First-principles data

compound	space group	case	theory	remark	nearest-neighbor Si-O distance (charge state 0) [Å]
ZrO2	P42/nmc	interstitial Si	r2SCAN	the guest may have taken a host atom's site	1.68